According to r²SCAN, Rb₂Au₆SnGe (space group R3m, no. 160) has a D_calc of 9.750 g/cm3, a mean nearest-neighbor separation of 2.764 angstrom, an a-axis length of 7.024 angstrom, a c of 18.47 angstrom and a mean distance d_avg of the 6 nearest atoms from the Ge site of 2.580 angstrom. At the GGA-PBEsol level, CaWMnP2 (space group I-4m2) shows a D_calc of 7.001 g/cm3, a mean nearest-neighbor separation of 2.509 angstrom, an a-axis length of 3.922 angstrom, a c of 10.51 angstrom and a mean distance d_avg of the 4 nearest atoms from the W site of 2.371 angstrom. Measurements on unstrained InSb (cubic -43m, F-43m) find a density of 5770 kg/m³. At the r²SCAN level, zinc-blende InSb ((110) in-plane biaxial strain of -1.6%) shows a D_calc of 5.689 g/cm3, a mean nearest-neighbor separation of 2.812 angstrom, a shortest Sb–X distance (X in the first shell) of 2.812 angstrom, a longest Sb bond length in the first coordination shell of 2.829 angstrom and a strain along the (110) plane normal of 1.113 %. According to GGA-PBEsol, Mn₂Rh₃As (space group P3̄m1, no. 164) has a D_calc of 9.988 g/cm3, a mean nearest-neighbor separation of 2.592 angstrom, an a-axis length of 4.255 angstrom, a c of 5.233 angstrom and a mean distance d_avg of the 8 nearest atoms from the As site of 2.600 angstrom. At the r²SCAN level, NiPt₂Ge₂ (space group P4/mbm, no. 127) (under an applied pressure of 5 GPa) shows a D_calc of 13.59 g/cm3, a mean nearest-neighbor separation of 2.480 angstrom and a mean distance d_avg of the 13 nearest atoms from the Pt site of 2.857 angstrom. Experimentally, SnO2 (P42/mnm) has a density of 7 g/cm³ (288 to 298 K) and a = 4.737, c = 3.185 Å (tetragonal). At the r²SCAN level, rutile SnO2 (space group P42/mnm) shows a D_calc of 6.902 g/cm3, a mean nearest-neighbor separation of 2.059 angstrom, an a-axis length of 4.760 angstrom, a c of 3.201 angstrom and a mean distance d_avg of the 6 nearest atoms from the Sn site of 2.064 angstrom. According to HSE, K₂AlGaSe₄ (space group C2, no. 5) (C2-type order, 33% pairs of dissimilar atoms) has a D_calc of 3.272 g/cm3, a mean nearest-neighbor separation of 2.642 angstrom, an a-axis length of 10.88 angstrom, a b of 11.02 angstrom, a c of 12.80 angstrom and a β (conventional cell) of 103.5 degrees. According to HSE06+D3, GeCl₃ (space group R3̄, no. 148) has a D_calc of 2.242 g/cm3, a mean nearest-neighbor separation of 2.122 angstrom, an a-axis length of 6.496 angstrom, a c of 21.76 angstrom and a Cl-site bond distance averaged over the first neighbor shell of 2.122 angstrom. At the r²SCAN level, Zn2Ge2As3P (space group C2) shows a D_calc of 5.053 g/cm3, a mean nearest-neighbor separation of 2.386 angstrom, an a-axis length of 12.40 angstrom, a b of 5.626 angstrom, a c of 5.605 angstrom and a β (conventional cell) of 116.6 degrees. According to r²SCAN, ScRh (space group P4/mmm) has a D_calc of 7.420 g/cm3, a mean nearest-neighbor separation of 2.780 angstrom, an a-axis length of 3.210 angstrom, a c of 3.211 angstrom and a mean distance d_avg of the 12 nearest atoms from the Sc site of 2.924 angstrom. At the r²SCAN level, Ti₅In₃ (space group Cmmm, no. 65) shows a D_calc of 6.522 g/cm3, a mean nearest-neighbor separation of 2.912 angstrom, an a-axis length of 8.417 angstrom, a b of 8.518 angstrom, a c of 4.146 angstrom and a mean distance d_avg of the 12 nearest atoms from the In site of 2.986 angstrom. According to r²SCAN, Nb₃HfSi₂Sn₂ (space group P6̄m2, no. 187) has a D_calc of 7.920 g/cm3, a mean nearest-neighbor separation of 2.615 angstrom, an a-axis length of 3.668 angstrom, a c of 27.02 angstrom and a mean distance d_avg of the 3 nearest atoms from the Hf site of 2.596 angstrom. In the lab, PtTe (P63/mmc) shows a = 4.111, c = 5.446 Å (NiAs type). At the r²SCAN level, PtTe (space group P6₃/mmc, no. 194) shows a D_calc of 12.25 g/cm3, a mean nearest-neighbor separation of 2.816 angstrom, an a-axis length of 4.240 angstrom, a c of 5.620 angstrom and a mean distance d_avg of the 6 nearest atoms from the Pt site of 2.818 angstrom. According to GGA-PBEsol, FeCuNi₅ (space group Imm2, no. 44) has a D_calc of 9.217 g/cm3, a mean nearest-neighbor separation of 2.443 angstrom, an a-axis length of 2.462 angstrom, a b of 3.510 angstrom, a c of 17.22 angstrom and a mean distance d_avg of the 12 nearest atoms from the Cu site of 2.479 angstrom. At the r²SCAN level, Sr₃CaO (space group Pm3̄m, no. 221) shows a D_calc of 3.138 g/cm3, a mean nearest-neighbor separation of 2.992 angstrom, an a-axis length of 5.526 angstrom and a mean distance d_avg of the 12 nearest atoms from the Ca site of 3.908 angstrom. According to GGA-PBEsol, Pb₄MnSe₄Te (space group I4̄, no. 82) has a D_calc of 7.599 g/cm3, a mean nearest-neighbor separation of 2.766 angstrom, an a-axis length of 11.55 angstrom, a c of 4.344 angstrom and a mean distance d_avg of the 4 nearest atoms from the Pb site of 2.995 angstrom.